Tin replacing germanium (Sn_{Ge}) in alpha-GeSe was studied in HSE06, where its distance from the Sn atom to its nearest neighbour, Se (charge 0) equals 2.72 Å and its displacement of the Sn atom from the lattice site (charge 0) equals 0.19 Å.
Tin replacing molybdenum (Sn_{Mo}) in 2H-MoSe2 was studied in DD-RSH-CAM, where its distance from the Sn atom to its nearest neighbour, Se (charge +1) equals 2.65 Å, its displacement of the Sn atom from the lattice site (charge +1) equals 0.07 Å, its distance from the Sn atom to its nearest neighbour, Se (charge 0) equals 2.64 Å, its displacement of the Sn atom from the lattice site (charge 0) equals 0.06 Å, its distance from the Sn atom to its nearest neighbour, Se (charge -1) equals 2.62 Å and its displacement of the Sn atom from the lattice site (charge -1) equals 0.10 Å.